Simulation summary

We ran r²SCAN with spin–orbit coupling on mobile holes (h⁺) in YBiO₄ (#13) (remark: The undoped crystal's own electrons and holes change the coefficient by 10 μV/K or more up to 10¹⁸ per cm³ at 900 K, and the second set's often at heavier doping and lower temperature too. Those values hang on the gap, and on giving electrons and holes the same relaxation time. r2SCAN usually makes a gap too narrow. HSE06 gives these bands a gap of 2.20 eV) and found that its S at carrier concentration 1e+18 cm⁻³ and T = 900 K is 638 μV K⁻¹, its S at carrier concentration 1e+19 cm⁻³ and T = 900 K is 615 μV K⁻¹, its S at carrier concentration 1e+20 cm⁻³ and T = 900 K is 420 μV K⁻¹ and its S at carrier concentration 1e+21 cm⁻³ and T = 900 K is 231 μV K⁻¹.
We ran HSE06 hybrid DFT on mobile holes (h⁺) in zircon-type thulium orthovanadate and found that its S at carrier concentration 1e+18 cm⁻³ and T = 900 K is 865 μV K⁻¹, its S at carrier concentration 1e+19 cm⁻³ and T = 900 K is 667 μV K⁻¹, its S at carrier concentration 1e+20 cm⁻³ and T = 900 K is 469 μV K⁻¹ and its S at carrier concentration 1e+21 cm⁻³ and T = 900 K is 275 μV K⁻¹.
We ran HSE06 with spin–orbit coupling on holes in ZrGeTe3Se (Cmc21) and found that its S at carrier concentration 1e+18 cm⁻³ and T = 900 K is 374 μV K⁻¹, its S at carrier concentration 1e+19 cm⁻³ and T = 900 K is 384 μV K⁻¹, its S at carrier concentration 1e+20 cm⁻³ and T = 900 K is 207 μV K⁻¹ and its S at carrier concentration 1e+21 cm⁻³ and T = 900 K is 85 μV K⁻¹.
We ran HSE06 with spin–orbit coupling on electron carriers in NaAlSe₂ (#140) and found that its S at carrier concentration 1e+18 cm⁻³ and T = 900 K is -436 μV K⁻¹, its S at carrier concentration 1e+19 cm⁻³ and T = 900 K is -244 μV K⁻¹ and its S at carrier concentration 1e+20 cm⁻³ and T = 900 K is -92 μV K⁻¹.
We ran r²SCAN+U with spin–orbit coupling on electron carriers in Ca₃CoScO₆ (#167) (remark: The electrons are so heavy that they may hop rather than move in bands, which the calculation assumes) and found that its S at carrier concentration 1e+18 cm⁻³ and T = 900 K is -891 μV K⁻¹, its S at carrier concentration 1e+19 cm⁻³ and T = 900 K is -692 μV K⁻¹, its S at carrier concentration 1e+20 cm⁻³ and T = 900 K is -494 μV K⁻¹ and its S at carrier concentration 1e+21 cm⁻³ and T = 900 K is -294 μV K⁻¹.
When mobile holes (h⁺) in Hf₃Pd₄As₄ (#6) is calculated with r²SCAN with spin–orbit coupling (remark: The undoped crystal's own electrons and holes change the coefficient by 10 μV/K or more up to 10²⁰ per cm³ at 300 K, up to 10²⁰ at 600 K and up to 10²¹ at 900 K, and the second set's often at heavier doping and lower temperature too. Those values, of which some even have their sign reversed, hang on the overlap, and on giving electrons and holes the same relaxation time. r2SCAN can close a real gap. HSE06 gives these bands no gap), the S at carrier concentration 1e+18 cm⁻³ and T = 900 K is 8 μV K⁻¹, the S at carrier concentration 1e+19 cm⁻³ and T = 900 K is 9 μV K⁻¹, the S at carrier concentration 1e+20 cm⁻³ and T = 900 K is 17 μV K⁻¹ and the S at carrier concentration 1e+21 cm⁻³ and T = 900 K is 51 μV K⁻¹.
We ran r²SCAN with spin–orbit coupling on electron carriers in Sc₂VO₄(AsO₄) (#119) and found that its S at carrier concentration 1e+18 cm⁻³ and T = 900 K is -740 μV K⁻¹, its S at carrier concentration 1e+19 cm⁻³ and T = 900 K is -542 μV K⁻¹, its S at carrier concentration 1e+20 cm⁻³ and T = 900 K is -346 μV K⁻¹ and its S at carrier concentration 1e+21 cm⁻³ and T = 900 K is -167 μV K⁻¹.
When mobile holes (h⁺) in Pb₂TiO₄ (#62) is calculated with r²SCAN with spin–orbit coupling, the S at carrier concentration 1e+18 cm⁻³ and T = 900 K is 758 μV K⁻¹, the S at carrier concentration 1e+19 cm⁻³ and T = 900 K is 560 μV K⁻¹, the S at carrier concentration 1e+20 cm⁻³ and T = 900 K is 362 μV K⁻¹ and the S at carrier concentration 1e+21 cm⁻³ and T = 900 K is 174 μV K⁻¹.
When mobile holes (h⁺) in C₄H₈Li₂O₈ (#2) is calculated with HSE06 with spin–orbit coupling, the S at carrier concentration 1e+18 cm⁻³ and T = 900 K is 783 μV K⁻¹, the S at carrier concentration 1e+19 cm⁻³ and T = 900 K is 584 μV K⁻¹, the S at carrier concentration 1e+20 cm⁻³ and T = 900 K is 386 μV K⁻¹ and the S at carrier concentration 1e+21 cm⁻³ and T = 900 K is 181 μV K⁻¹.
We ran r²SCAN with spin–orbit coupling on mobile holes (h⁺) in ScB₂C₂ (#55) (remark: The undoped crystal's own electrons and holes change the coefficient by 10 μV/K or more up to 10²¹ per cm³ at 300 K, up to 10²¹ at 600 K and up to 10²¹ at 900 K, and the second set's often at heavier doping and lower temperature too. Those values, of which some even have their sign reversed, hang on the overlap, and on giving electrons and holes the same relaxation time. r2SCAN can close a real gap) and found that its S at carrier concentration 1e+18 cm⁻³ and T = 900 K is -7 μV K⁻¹, its S at carrier concentration 1e+19 cm⁻³ and T = 900 K is -7 μV K⁻¹, its S at carrier concentration 1e+20 cm⁻³ and T = 900 K is -7 μV K⁻¹ and its S at carrier concentration 1e+21 cm⁻³ and T = 900 K is -9 μV K⁻¹.
When mobile holes (h⁺) in Ag₂ZnSnTe₂S₂ (#42) is calculated with HSE06 with spin–orbit coupling, the S at carrier concentration 1e+18 cm⁻³ and T = 900 K is -35 μV K⁻¹, the S at carrier concentration 1e+19 cm⁻³ and T = 900 K is 87 μV K⁻¹, the S at carrier concentration 1e+20 cm⁻³ and T = 900 K is 287 μV K⁻¹ and the S at carrier concentration 1e+21 cm⁻³ and T = 900 K is 111 μV K⁻¹.
We ran HSE06 with spin–orbit coupling on mobile holes (h⁺) in divanadium pentoxide (V₂O₅) (#12) and found that its S at carrier concentration 1e+19 cm⁻³ and T = 900 K is 643 μV K⁻¹, its S at carrier concentration 1e+20 cm⁻³ and T = 900 K is 445 μV K⁻¹ and its S at carrier concentration 1e+21 cm⁻³ and T = 900 K is 247 μV K⁻¹.
We ran r²SCAN with spin–orbit coupling on electron carriers in MgAl₄O₇ (#15) and found that its S at carrier concentration 1e+18 cm⁻³ and T = 900 K is -522 μV K⁻¹, its S at carrier concentration 1e+19 cm⁻³ and T = 900 K is -326 μV K⁻¹ and its S at carrier concentration 1e+20 cm⁻³ and T = 900 K is -146 μV K⁻¹.
When mobile holes (h⁺) in Sr₃ZnPtO₆ (#167) is calculated with HSE06 with spin–orbit coupling, the S at carrier concentration 1e+18 cm⁻³ and T = 900 K is 781 μV K⁻¹, the S at carrier concentration 1e+19 cm⁻³ and T = 900 K is 583 μV K⁻¹, the S at carrier concentration 1e+20 cm⁻³ and T = 900 K is 384 μV K⁻¹ and the S at carrier concentration 1e+21 cm⁻³ and T = 900 K is 180 μV K⁻¹.
We ran HSE06 with spin–orbit coupling on electron carriers in 2H-molybdenum(IV) telluride and found that its S at carrier concentration 1e+18 cm⁻³ and T = 900 K is -672 μV K⁻¹, its S at carrier concentration 1e+19 cm⁻³ and T = 900 K is -535 μV K⁻¹, its S at carrier concentration 1e+20 cm⁻³ and T = 900 K is -340 μV K⁻¹ and its S at carrier concentration 1e+21 cm⁻³ and T = 900 K is -157 μV K⁻¹.
We ran r²SCAN with spin–orbit coupling on electron carriers in YbPo (#225) (remark: The undoped crystal's own electrons and holes change the coefficient by 10 μV/K or more up to 10²⁰ per cm³ at 300 K, up to 10²¹ at 600 K and up to 10²¹ at 900 K, and the second set's often at heavier doping and lower temperature too. Those values hang on the overlap, and on giving electrons and holes the same relaxation time. r2SCAN can close a real gap. HSE06 gives these bands a gap of 0.45 eV) and found that its S at carrier concentration 1e+18 cm⁻³ and T = 900 K is -78 μV K⁻¹, its S at carrier concentration 1e+19 cm⁻³ and T = 900 K is -78 μV K⁻¹, its S at carrier concentration 1e+20 cm⁻³ and T = 900 K is -77 μV K⁻¹ and its S at carrier concentration 1e+21 cm⁻³ and T = 900 K is -69 μV K⁻¹.
We ran r²SCAN with spin–orbit coupling on mobile holes (h⁺) in monazite-type lanthanum orthoarsenate and found that its S at carrier concentration 1e+18 cm⁻³ and T = 900 K is 828 μV K⁻¹, its S at carrier concentration 1e+19 cm⁻³ and T = 900 K is 630 μV K⁻¹, its S at carrier concentration 1e+20 cm⁻³ and T = 900 K is 432 μV K⁻¹ and its S at carrier concentration 1e+21 cm⁻³ and T = 900 K is 241 μV K⁻¹.
We ran HSE06 with spin–orbit coupling on electron carriers in Ba₃Sc₂F₁₂ (#127) (remark: The electrons are so heavy that they may hop rather than move in bands, which the calculation assumes) and found that its S at carrier concentration 1e+18 cm⁻³ and T = 900 K is -824 μV K⁻¹, its S at carrier concentration 1e+19 cm⁻³ and T = 900 K is -626 μV K⁻¹, its S at carrier concentration 1e+20 cm⁻³ and T = 900 K is -428 μV K⁻¹ and its S at carrier concentration 1e+21 cm⁻³ and T = 900 K is -232 μV K⁻¹.
We ran HSE06 with spin–orbit coupling on electron carriers in Ba₂PdHfO₆ (#225) and found that its S at carrier concentration 1e+18 cm⁻³ and T = 900 K is -775 μV K⁻¹, its S at carrier concentration 1e+19 cm⁻³ and T = 900 K is -576 μV K⁻¹, its S at carrier concentration 1e+20 cm⁻³ and T = 900 K is -378 μV K⁻¹ and its S at carrier concentration 1e+21 cm⁻³ and T = 900 K is -184 μV K⁻¹.
We ran HSE06 with spin–orbit coupling on mobile holes (h⁺) in Y₃WB₇ (#63) and found that its S at carrier concentration 1e+18 cm⁻³ and T = 900 K is -11 μV K⁻¹, its S at carrier concentration 1e+19 cm⁻³ and T = 900 K is -11 μV K⁻¹, its S at carrier concentration 1e+20 cm⁻³ and T = 900 K is -6 μV K⁻¹ and its S at carrier concentration 1e+21 cm⁻³ and T = 900 K is 35 μV K⁻¹.
We ran r²SCAN with spin–orbit coupling on electron carriers in thallium indium sulfide (TlInS₂) (#166) (remark: The undoped crystal's own electrons and holes change the coefficient by 10 μV/K or more up to 10¹⁸ per cm³ at 900 K, and the second set's often at heavier doping and lower temperature too. Those values hang on the gap, and on giving electrons and holes the same relaxation time. r2SCAN usually makes a gap too narrow. HSE06 gives these bands a gap of 1.21 eV) and found that its S at carrier concentration 1e+18 cm⁻³ and T = 900 K is -529 μV K⁻¹, its S at carrier concentration 1e+19 cm⁻³ and T = 900 K is -443 μV K⁻¹, its S at carrier concentration 1e+20 cm⁻³ and T = 900 K is -252 μV K⁻¹ and its S at carrier concentration 1e+21 cm⁻³ and T = 900 K is -93 μV K⁻¹.
When electron carriers in BiOS (#139) is calculated with HSE06 with spin–orbit coupling, the S at carrier concentration 1e+18 cm⁻³ and T = 900 K is -374 μV K⁻¹, the S at carrier concentration 1e+19 cm⁻³ and T = 900 K is -328 μV K⁻¹ and the S at carrier concentration 1e+20 cm⁻³ and T = 900 K is -147 μV K⁻¹.
We ran r²SCAN with spin–orbit coupling on electrons in Tl2SiSe3 (P-1) and found that its S at carrier concentration 1e+18 cm⁻³ and T = 900 K is -713 μV K⁻¹, its S at carrier concentration 1e+19 cm⁻³ and T = 900 K is -515 μV K⁻¹, its S at carrier concentration 1e+20 cm⁻³ and T = 900 K is -318 μV K⁻¹ and its S at carrier concentration 1e+21 cm⁻³ and T = 900 K is -127 μV K⁻¹.
When electron carriers in CaTi₂O₅ (#59) is calculated with r²SCAN with spin–orbit coupling, the S at carrier concentration 1e+18 cm⁻³ and T = 900 K is -712 μV K⁻¹, the S at carrier concentration 1e+19 cm⁻³ and T = 900 K is -514 μV K⁻¹, the S at carrier concentration 1e+20 cm⁻³ and T = 900 K is -316 μV K⁻¹ and the S at carrier concentration 1e+21 cm⁻³ and T = 900 K is -125 μV K⁻¹.
When mobile holes (h⁺) in C₆H₁₂O₁₄P₂Zn (#2) is calculated with HSE06 with spin–orbit coupling (remark: The holes are so heavy that they may hop rather than move in bands, which the calculation assumes), the S at carrier concentration 1e+18 cm⁻³ and T = 900 K is 796 μV K⁻¹, the S at carrier concentration 1e+19 cm⁻³ and T = 900 K is 598 μV K⁻¹, the S at carrier concentration 1e+20 cm⁻³ and T = 900 K is 399 μV K⁻¹ and the S at carrier concentration 1e+21 cm⁻³ and T = 900 K is 197 μV K⁻¹.
We ran HSE06 with spin–orbit coupling on holes in Ca3SeO6 (R-3) and found that its S at carrier concentration 1e+18 cm⁻³ and T = 900 K is 852 μV K⁻¹, its S at carrier concentration 1e+19 cm⁻³ and T = 900 K is 654 μV K⁻¹, its S at carrier concentration 1e+20 cm⁻³ and T = 900 K is 456 μV K⁻¹ and its S at carrier concentration 1e+21 cm⁻³ and T = 900 K is 258 μV K⁻¹.
We ran HSE06 with spin–orbit coupling on mobile holes (h⁺) in CuGaCl₄ (#112) (remark: The holes are so heavy that they may hop rather than move in bands, which the calculation assumes) and found that its S at carrier concentration 1e+18 cm⁻³ and T = 900 K is 874 μV K⁻¹, its S at carrier concentration 1e+19 cm⁻³ and T = 900 K is 676 μV K⁻¹, its S at carrier concentration 1e+20 cm⁻³ and T = 900 K is 478 μV K⁻¹ and its S at carrier concentration 1e+21 cm⁻³ and T = 900 K is 280 μV K⁻¹.
We ran r²SCAN with spin–orbit coupling on mobile holes (h⁺) in BaCu₂SnSeS₃ (#1) (remark: The undoped crystal's own electrons and holes change the coefficient by 10 μV/K or more up to 10¹⁸ per cm³ at 900 K, and the second set's often at heavier doping and lower temperature too. Those values hang on the gap, and on giving electrons and holes the same relaxation time. r2SCAN usually makes a gap too narrow. HSE06 gives these bands a gap of 1.97 eV) and found that its S at carrier concentration 1e+18 cm⁻³ and T = 900 K is 699 μV K⁻¹, its S at carrier concentration 1e+19 cm⁻³ and T = 900 K is 574 μV K⁻¹, its S at carrier concentration 1e+20 cm⁻³ and T = 900 K is 378 μV K⁻¹ and its S at carrier concentration 1e+21 cm⁻³ and T = 900 K is 187 μV K⁻¹.
When holes in Ti3Sn7O20 (Cmmm) is calculated with r²SCAN with spin–orbit coupling, the S at carrier concentration 1e+18 cm⁻³ and T = 900 K is 701 μV K⁻¹, the S at carrier concentration 1e+19 cm⁻³ and T = 900 K is 503 μV K⁻¹, the S at carrier concentration 1e+20 cm⁻³ and T = 900 K is 307 μV K⁻¹ and the S at carrier concentration 1e+21 cm⁻³ and T = 900 K is 133 μV K⁻¹.
When electron carriers in Cd₄TeSeS₂ (#121) is calculated with r²SCAN with spin–orbit coupling, the S at carrier concentration 1e+18 cm⁻³ and T = 900 K is -376 μV K⁻¹, the S at carrier concentration 1e+19 cm⁻³ and T = 900 K is -193 μV K⁻¹ and the S at carrier concentration 1e+20 cm⁻³ and T = 900 K is -69 μV K⁻¹.
We ran HSE06 with spin–orbit coupling on holes in AgMg2InSe4 (Cm) and found that its S at carrier concentration 1e+18 cm⁻³ and T = 900 K is 669 μV K⁻¹, its S at carrier concentration 1e+19 cm⁻³ and T = 900 K is 481 μV K⁻¹, its S at carrier concentration 1e+20 cm⁻³ and T = 900 K is 284 μV K⁻¹ and its S at carrier concentration 1e+21 cm⁻³ and T = 900 K is 93 μV K⁻¹.
We ran HSE06 with spin–orbit coupling on mobile holes (h⁺) in BT4 (BaTi₄O₉) (#59) (remark: The holes are so heavy that they may hop rather than move in bands, which the calculation assumes) and found that its S at carrier concentration 1e+18 cm⁻³ and T = 900 K is 865 μV K⁻¹, its S at carrier concentration 1e+19 cm⁻³ and T = 900 K is 666 μV K⁻¹, its S at carrier concentration 1e+20 cm⁻³ and T = 900 K is 468 μV K⁻¹ and its S at carrier concentration 1e+21 cm⁻³ and T = 900 K is 270 μV K⁻¹.